Computed values

Task: estimate the DFT (LDA) result for the (11-20) surface of trigonal Al3CuNi (P3m1) (4.1 Å thick film).
Answer: vacuum work function 4.74 eV

Q: What does rev-vdW-DF2 give for the (11-20) surface of Re3N (P-6m2) (4.2 Å film)?
A: The vacuum work function is 4.84 eV.

When PtSi (Pnma) is measured, the work function is 5.4 eV (300 K).
Q: What does DFT-PBE give for the (100) surface of orthorhombic platinum monosilicide (Pnma) (14.0 Å thick film)?
A: The vacuum work function is 4.98 eV.

Task: estimate the DFT (LDA) result for a 2D form of 1T-platinum(IV) selenide (N = 4 layers).
Answer: vacuum work function 5.04 eV

Task: estimate the rev-vdW-DF2 result for a 2D form of monoclinic W3NbS4Se4 (Cm) (layer count 1).
Answer: vacuum work function 5.71 eV

Q: What does RPBE give for a sheet of MnPSe3 (R-3) (2 layers) (remark: not the ground state)?
A: The vacuum work function is 4.68 eV.

Q: What does DFT-PBE give for the (001) surface of orthorhombic V2NbSi6 (C222) (19.3 Å thick film)?
A: The vacuum work function is 4.23 eV.

Task: estimate the DFT-PBE result for the (001) surface of orthorhombic MoW2Si6 (C222) (19.8 Å thick film).
Answer: vacuum work function 4.26 eV